DFT results

| Crystal | Symmetry | System | Method | Remark | Result |
|---|---|---|---|---|---|
| Sc2Ni9Ga | No. 123 | +1.2% biaxial strain parallel to (001) | HSEsol | doubtful | energy difference ΔE with respect to the unstrained lattice 2.116 meV/atom; average in-plane normal stress (+ tensile, − compressive) 2.359 GPa |
| SrCu2O2 | No. 141 | +2% (100) biaxial strain, out-of-plane dimension fixed | MACE-MPA-0 (machine-learned potential) | - | energy difference ΔE with respect to the unstrained lattice 7.267 meV/atom; average in-plane normal stress (+ tensile, − compressive) 3.596 GPa |
| Ge4SiC5 | No. 8 | +1.5% strain along [010], no Poisson relaxation | r2SCAN meta-GGA | - | energy difference ΔE with respect to the unstrained lattice 1.879 meV/atom; longitudinal stress in uniaxial tension (+) or compression (−) 3.600 GPa |
| Zn2HgTe3 | No. 1 | +2.4% uniaxial deformation along [001] | r2SCAN meta-GGA | - | energy difference ΔE with respect to the unstrained lattice 2.824 meV/atom; longitudinal stress in uniaxial tension (+) or compression (−) 1.343 GPa |
| IrCo5Ni | No. 65 | +3% biaxial strain parallel to (100) | r2SCAN meta-GGA | doubtful | energy difference ΔE with respect to the unstrained lattice 14.60 meV/atom; average in-plane normal stress (+ tensile, − compressive) 6.152 GPa |
| GaAl4P2As3 | No. 160 | +3.6% [11-20]/[0001] shear strain | GFN1-xTB (tight binding) | - | energy difference ΔE with respect to the unstrained lattice 2.390 meV/atom; shear stress component 0.976 GPa |
| Ag5Au2 | No. 139 | -1% biaxial strain parallel to (100) | SevenNet-l3i5 (machine-learned potential) | - | energy difference ΔE with respect to the unstrained lattice 1.219 meV/atom; average in-plane normal stress (+ tensile, − compressive) -1.072 GPa |
| Pb7SSe5Te | R3m | +1.5% uniaxial strain along [0001] | GFN1-xTB (tight binding) | - | energy difference ΔE with respect to the unstrained lattice 0.556 meV/atom; longitudinal stress in uniaxial tension (+) or compression (−) 0.458 GPa |
| Ga2Al4P5As | P3m1 | -3% biaxial strain in the (0001) plane | GFN1-xTB (tight binding) | - | energy difference ΔE with respect to the unstrained lattice 19.14 meV/atom; average in-plane normal stress (+ tensile, − compressive) -5.067 GPa |
| VMnIrRh | No. 47 | +3% biaxial strain parallel to (001) | PET-OMat-S (machine-learned potential) | - | energy difference ΔE with respect to the unstrained lattice 23.91 meV/atom; average in-plane normal stress (+ tensile, − compressive) 9.091 GPa |
| K2PbCl4 | C2/m | +0.8% biaxial strain in the (001) plane | PET-OMAD-S (machine-learned potential) | - | energy difference ΔE with respect to the unstrained lattice 0.306 meV/atom; average in-plane normal stress (+ tensile, − compressive) 0.200 GPa |
| Co5Ga6 | No. 71 | +2% uniaxial deformation along [100] | PET-OMat-S (machine-learned potential) | - | energy difference ΔE with respect to the unstrained lattice 3.107 meV/atom; longitudinal stress in uniaxial tension (+) or compression (−) 3.920 GPa |